Calculated properties

Formula & Case & Functional & Remark & Result \\
\hline
gaseous RuCl2(CO)4 & name: tetracarbonyldichlororuthenium & binary-encounter-Bethe (BEB) theory on G0W0 levels//ωB97X-D3(BJ) & not checked against measurements & electron-impact ionization rate coefficient (Maxwellian electrons, kT = 2 eV) 6.3e-16 m³/s; electron-impact ionization rate coefficient (Maxwellian electrons, kT = 3 eV) 4.9e-15 m³/s; electron-impact ionization rate coefficient (Maxwellian electrons, kT = 5 eV) 3.1e-14 m³/s; electron-impact ionization rate coefficient (Maxwellian electrons, kT = 10 eV) 1.6e-13 m³/s \\
hydroxylated α-Al$_{2}$O$_{3}$(0001) (15.3 bridging OH/nm²) & loss peak (mostly the O-H stretch of OH bonded to two Al; the higher in wavenumber of 2 such) in the infrared difference spectrum (after less before, reacting groups only, field normal to the surface, 20 cm-1 line width) of the step O-H* + HfBr4 → O-HfBr3* + HBr, 1.4 nm² per periodic cell & r2SCAN+rVV10 & such values missed their lab check in r2SCAN+rVV10; the product may have lower forms & harmonic wavenumber 3865 cm-1 \\
amorphous multicomponent oxide with In, Ga and Zn cations in a mole ratio of 3:2:1 & O atom (neighbours In at 2.02 Å (which has 4 O), In at 2.07 Å (5 O), In at 2.19 Å (5 O); 2.58 Å from the defect) at an O vacancy (charge +2; the missing O was bonded to 4 In; nearest metals In at 2.3 Å, In at 2.5 Å, In at 2.6 Å, In at 2.9 Å and In at 3.2 Å), 1 eV broadening, energies calibrated against the measured ZnO peak & LAK with a full core hole on r2SCAN geometries & not checked against measurements; a learned potential made the glass & peak cross-section of the O K-edge absorption (1st of 4 peaks) 1.12 Mb; peak cross-section of the O K-edge absorption (2nd of 4 peaks) 0.69 Mb; peak cross-section of the O K-edge absorption (3rd of 4 peaks) 0.51 Mb; peak cross-section of the O K-edge absorption (4th of 4 peaks) 0.54 Mb \\
reaction cyclo[C(CH3)CH2CH2CHCH]* → MeCpH* + H* on Al-terminated D023-ZrAl3(110) & MeCpH: 1-methylcyclopentadiene & r2SCAN+rVV10//rev-vdW-DF2 & the same calculation in rev-vdW-DF2 missed its lab check & activation barrier from the adsorbed reactant 1.26 eV \\